{"formula": "CHOH adsorbed on Mo(321) precovered with 3.0 (CH3)3CN per nm²", "case": "1.67 nm² cell", "xc": "rev-vdW-DF2", "remark": "the layer rearranges into a lower form than its reference; the search may have missed a lower arrangement of the layer", "net Bader charge on the adsorbate [e]": -0.97, "work function change on adsorption [eV]": -0.10, "highest harmonic wavenumber of the adsorbate [cm-1]": 3456}